DFT results

When O on N's site next to Si on B's site in BN (F-43m) (charge 0, Cs symmetry) is calculated with HSE06 at r2SCAN's lattice, the mean separation of the defect's oxygen atom from 2 neighbouring boron atoms is 1.432 Å and the Si-O bond distance at the defect site is 1.680 Å.